{"formula": "2H-aluminum nitride", "case": "zirconium-on-aluminum substitution (Zr_Al), charge -1, spin 1, about C3v symmetry, nucleus: Zr with 5 N at 2.14 to 2.66 Å, part of the defect and with the most spin", "xc": "DD-PBE0 on HSE06 geometries", "remark": "not checked against measurements", "e²qQ/h (⁹¹Zr) [MHz]": -17.7}
{"formula": "Ru(0001), with a full layer of H in fcc hollows", "case": "Al atom (bonded to 3 N, and to Ru of the surface) of intact adsorbed Al(NMe2)3, coverage 0.99 per nm²", "xc": "r2SCAN+rVV10", "remark": "a bond of the surface opens", "shortest Al–N bond [Å]": 1.81, "Al-N bond length (max) [Å]": 1.90, "Al(adsorbate)-Ru(surface) bond distance [Å]": 2.63, "height above the topmost non-hydrogen atom of the adsorbate-free surface [Å]": 2.5}
{"formula": "HI adsorbed on the I-precovered (7.5 nm⁻²), Al/Ni-terminated NiAl(110) surface", "case": "0.94 nm² cell", "xc": "r2SCAN+rVV10//rev-vdW-DF2", "remark": "the same calculation in rev-vdW-DF2 missed its lab check on clean surfaces; an adsorbed state may be short-lived; it binds differently on the clean surface", "change in adsorption energy relative to the clean surface (positive = weaker binding) [eV]": 0.04}
{"formula": "reaction Al(dmap)Cl2* → AlCl2* + dmap* on Al-terminated Ni2Al3(10-11)", "case": "dmap: 1-dimethylamino-2-propoxide", "xc": "rev-vdW-DF2", "remark": "DFT didn't follow the whole path", "aluminum-nitrogen distance in the activated complex (bond being broken) [Å]": 3.63, "TS imaginary mode frequency with a frozen slab (absolute value) [cm⁻¹]": 40, "net charge on the adsorbate at the saddle point (Bader partitioning) [e]": -1.81, "zero-point energy contribution to the forward activation barrier [eV]": -0.07}
{"formula": "addition reaction MoOCl4 + HCOOH → Mo(HCOO)(OH)Cl4 in the gas phase", "xc": "PBE0-D3(BJ)//ωB97X-D3(BJ)", "remark": "not checked against measurements", "Δ‡H at 298 K (singlet PES, referenced to separated reactants) [kJ/mol]": 91.2}
{"formula": "GaN", "sg": "P63mc", "case": "ordered alloy with Sc on 1 of 8 Ga sites, wurtzite structure, neutral Ga7ScN8 cell of symmetry P3m1, in tension along [0001], other stresses relaxed", "xc": "r²SCAN", "remark": "on a coarse k-mesh that may miss the band edges", "Eg at the highest stress reached in r2SCAN (highest filled to lowest empty state, 0 if the impurity supplies carriers) [eV]": 1.34}
{"formula": "the aqueous cleavage of the Si-Si bond of SiF3-SiH2PH2 (a cluster model of phosphorus-doped silicon) by water", "case": "3 further explicit waters, in pure water, associative path", "xc": "r2SCAN-D4/SMD//B3LYP-D4", "remark": "this method missed its lab check", "G_rel of the reactant complex (RC) at 25 °C, with the infinitely separated reactants set to zero [kJ/mol]": 18.3, "first transition-state free energy with respect to infinitely separated reactants (silicon–oxygen bond formation and hydrogen transfer, 25 °C) [kJ/mol]": 45.3, "relative Gibbs energy of the intermediate adduct (25 °C, separated reactants taken as zero) [kJ/mol]": 5.2, "ΔG‡ measured from the separated reactants at 25 °C (TS2: Si–Si scission and H transfer) [kJ/mol]": 81.8, "Gibbs energy ΔG of the post-reactive complex relative to the reactants at infinite separation (25 °C) [kJ/mol]": -92.2}
{"formula": "zinc-blende gallium(III) arsenide", "sg": "F-43m, cubic", "case": "antisite gallium on the arsenic sublattice (Ga_As), net spin 3 μB at charge +1 and 2 μB at charge 0", "xc": "HSE06", "remark": "the spin is unsure; from an extrapolated curve; such barriers missed their lab check, and real ones can be far lower", "classical barrier for electron capture at charge state +1 (configuration-coordinate diagram) [eV]": 0.63}
{"formula": "thermal ALD of Cu on Cu(111) from [Cu(Me-amd)]2, then O2, then H2", "case": "doses: 10 Pa for 2 s then 100 Pa for 10 s then 100 Pa for 10 s, with 5 s purges, Me-amd: N,N'-dimethylacetamidinate", "xc": "a mean-field microkinetic model on rev-vdW-DF2 (worse than guessing on published processes)", "remark": "this model missed its lab check; the precursor already loosens a ligand as it lands; the model has no sink for the precursor's carbon, so any that stays limits growth; saturation is unsure, as dense layers rebuild the surface; unlimited, CVD-like growth from an endless supply of gas", "net per-cycle Cu growth at 200 °C [atoms/nm²]": 190, "net per-cycle Cu growth at 300 °C [atoms/nm²]": 27000}
{"formula": "OH⁻ attack on an Al(NH2)2(NH3)-NHAl(NH2)2(NH3) cluster representing AlN with Al–N bond rupture in aqueous medium", "case": "3 further explicit waters, etchant at 1 mol/L, hydrolysis", "xc": "ωB97M-V/C-PCM//B3LYP-D4", "remark": "this method missed its lab check; includes the metal's uptake of water; the metal may hold too few waters; forms with a further bridge, which can be much lower, were left out", "ΔGTS relative to the free reactants for Al–N bond scission at 25 °C [kJ/mol]": -66.6, "Gibbs energy ΔG of the post-reactive complex relative to the reactants at infinite separation (25 °C) [kJ/mol]": -99.2}
{"formula": "vacant O site near the boundary between Al2SiO5 and GaN(0001)", "case": "4.0 Å into the amorphous Al2SiO5 from interface 1, the Ga face, (0001), of GaN against Al2SiO5, at a site bonded to 2 Al + 1 Si", "xc": "HSE06", "remark": "one site in one model; a nearby site is lower; a lower state of another sort isn't counted; includes a wider rearrangement of the stack; a lower structure may be missing; this method missed its lab check", "U_eff (q = +1) [eV]": -1.28}
{"formula": "(10-10)-oriented β-Si3N4 with surface concentrations of 4.5 × 10¹⁴ NH2/cm² and 4.5 × 10¹⁴ NH/cm²", "case": "Si atom (bonded to 4 Cl, and to 2 N of the surface) of intact adsorbed SiCl4, coverage 0.76 per nm²", "xc": "PBEsol ΔSCF on r2SCAN+rVV10 geometries", "remark": "not checked against measurements", "Si 2p3/2 core-level shift with respect to Si bound to 4 Cl atoms in gaseous SiCl4 [eV]": -3.32}
{"formula": "aqueous oxidation of the Si-B bond of SiH2(OH)-BH3⁻ (a cluster model of boron-doped silicon) by H2O2 with NH3", "case": "3 further explicit waters, etchant at 1 mol/L, its parts already together, one-step oxidation", "xc": "LC-ωPBE-D3(BJ)/SMD//B3LYP-D4", "remark": "this method missed its lab check", "G_rel of the reactant complex (RC) at 25 °C, with the infinitely separated reactants set to zero [kJ/mol]": 24.3, "ΔG‡ relative to separated reactants (Si-O and B-O forming, Si-B and O-O breaking, 25 °C) [kJ/mol]": 133.5, "Gibbs energy ΔG of the post-reactive complex relative to the reactants at infinite separation (25 °C) [kJ/mol]": -454.4}
{"formula": "second transition state in the aqueous oxidation of the Si-Si bond of SiF3-SiF3 (a cluster model of silicon) by peracetic acid", "case": "3 further explicit waters, etchant at 1 mol/L, multistep oxidation; at this point: Si-O forms", "xc": "B3LYP-D4/C-PCM", "interatomic distance r(Si-Si) for the bond to the departing group [Å]": 2.334, "absolute value of the imaginary frequency [cm⁻¹]": 47}
{"formula": "bixbyite indium sesquioxide", "case": "titanium-on-indium substitution next to a zinc-on-indium substitution (Ti_In–Zn_In), charge +1, spin 1/2, on the In site with 6 O at a mean 2.19 Å and the In site with 6 O at a mean 2.19 Å, about C1 symmetry, nucleus: O with 3 In at 2.16 to 2.26 Å, with the most spin", "xc": "r2SCAN on HSE06 geometries", "remark": "a lower, rearranged state exists", "¹⁷O CQ [MHz]": -10.5, "spin density integrated over the atom's Voronoi cell [electrons]": 0.706}
{"formula": "pristine rhodium (111) substrate", "case": "Cl atom (in Cl3Si; bonded to Si) of the adsorbed product of the step SiCl4 → SiCl3* + Cl*, coverage 1.01 per nm²", "xc": "PBEsol ΔSCF on r2SCAN+rVV10 geometries", "remark": "not checked against measurements; the product may have lower forms", "BE(Cl 2p3/2) + Φ(adsorbate-free surface) − BE(Cl 2p3/2, Cl bonded to Si in SiCl4 gas) [eV]": -2.38}
{"formula": "cubic cobalt monosilicide", "sg": "P213, cubic", "case": "freestanding 0.76 nm (111) film, 12 atomic layers, unlike faces with the top one Co-terminated and cut 0.71 Å above the next Si layer, with 3 O atoms/nm² adsorbed in an ordered layer on the top face, 300 K, current along [10-1]", "xc": "r²SCAN", "remark": "not checked against measurements; magnetic here, unlike the bulk, perhaps spuriously; functionals differ widely on its moments; very sensitive to the Fermi level", "ballistic conductance per width G/W at -0.2 eV relative to the Fermi level [G₀/nm]": 1.56, "ballistic conductance per width G/W at -0.1 eV relative to the Fermi level [G₀/nm]": 1.81, "ballistic conductance per width G/W at +0.1 eV relative to the Fermi level [G₀/nm]": 1.09, "ballistic conductance per width G/W at +0.2 eV relative to the Fermi level [G₀/nm]": 1.62}
{"formula": "amorphous InGaZnO4 (cooled at 270 K/ps)", "case": "O atom (bonded to 3 In and 1 Zn; 2.96 Å from the defect) at an O vacancy with one H 4.6 Å away (charge +1; as H on metal; the missing O was bonded to 1 In and 3 Zn; the metals nearest to the vacant site are Zn at 1.9 Å, Zn at 2.3 Å, In at 2.6 Å, Zn at 2.9 Å and Ga at 3.2 Å)", "xc": "r²SCAN", "remark": "not checked against measurements; a learned potential made the glass; includes a lasting rearrangement of the glass; without the cell's charged background, about 0.2 eV higher per unit of positive charge; with the core hole its sign may differ", "initial-state O 1s core-level binding energy shift relative to the O average in the defect-free film [eV]": -0.11, "defect-induced initial-state shift in the O 1s binding energy of the same atom [eV]": 0.06}
{"formula": "bare r-TiO2(110) (r = rutile)", "case": "reaction Ti* + CH3SH(g) → Ti(SCH3)* + H* (on O) at a top Ti atom (originally bonded to 5 O), 1.15 nm² cell", "xc": "ωB97M-V//r2SCAN+rVV10", "remark": "not checked against measurements; sensitive to the slab's thickness", "reaction energy of ligand uptake [eV]": -1.17}
{"formula": "hydroxylated monoclinic ZrO2(-111), with 4.5 bridging OH per nm²", "case": "C atom (bonded to O, and to Zr of the surface) of intact adsorbed CO, coverage 0.75 per nm²", "xc": "r2SCAN ΔSCF on r2SCAN+rVV10 geometries", "remark": "not checked against measurements; less sure, as electrons probably drifted into a level that the hole pulls down", "C 1s binding energy minus that of C bonded to O in gaseous CO [eV]": -3.15, "screening contribution to the C 1s binding energy shift with respect to C bound to O in gaseous CO [eV]": -3.78}
{"formula": "(100) HfF4 surface", "case": "top Hf atom (originally bonded to 6 F) carrying 4 NH2 (the surface has 4 F fewer), 1.52 nm² cell", "xc": "r2SCAN+rVV10", "Hf Bader charge [e]": 2.69, "summed ligand Bader charge [e]": -2.28, "Δz of the Hf atom (positive outward) [Å]": 0.09, "minimum Hf-surface bond length [Å]": 2.09, "number of surface atoms still bonded to the Hf atom": 2}
{"formula": "gaseous Mo(iPrCp)H", "case": "name: hydrido(isopropylcyclopentadienyl)molybdenum", "xc": "binary-encounter-Bethe (BEB) theory on G0W0 levels//ωB97X-D3(BJ)", "remark": "not checked against measurements; a ground state's spin is unsure", "total electron impact ionisation cross-section at 50 eV [Å²]": 27.3, "total electron impact ionisation cross-section at 70 eV [Å²]": 28.3, "total electron impact ionisation cross-section at 100 eV [Å²]": 27.1, "total electron impact ionisation cross-section at 200 eV [Å²]": 21.1, "total electron impact ionisation cross-section at 500 eV [Å²]": 12.2, "total electron impact ionisation cross-section at 1000 eV [Å²]": 7.38}
{"formula": "Si(110) topped by SiO2 and then HfO2", "case": "Si dangling bond (backed by three Si, a centre of the Pb family) with added F near the interface, 0.9 Å into the Si from interface 1, the upper (110) face of Si against SiO2", "xc": "HISS", "remark": "one site in one model; the site was built around H, so may be tight; a lower structure may be missing; not checked against measurements", "F binding energy at fixed charge state q = 0 (free-atom reference, positive = bound) [eV]": 5.03, "binding energy referenced to a single F atom in vacuum (p-type limit with EF at the Si VBM, positive for exothermic binding) [eV]": 4.61, "energy gained on binding a free fluorine atom when the Fermi level lies at silicon mid-gap [eV]": 5.03, "dissociation energy to release a free F atom with the Fermi level at the CBM of Si (positive if bound) [eV]": 5.03}
{"formula": "amorphous In-Ga-Zn oxide (In:Ga:Zn = 10:1:1)", "case": "O atom (bonded to 4 In; 2.83 Å from the defect) at an O vacancy holding one H (charge -1; as H on metal; the missing O was bonded to 3 In and 1 Ga; nearest metals In at 1.8 Å, Ga at 1.9 Å, In at 2.4 Å, In at 2.8 Å and In at 3.4 Å)", "xc": "LAK on r2SCAN geometries", "remark": "such values missed their lab check; a learned potential made the glass; it may ionize in a larger cell; metals trap two of the electrons, and in HSE06 such forms are almost never as stable as charge +1", "¹⁷O C_Q [MHz]": 2.30}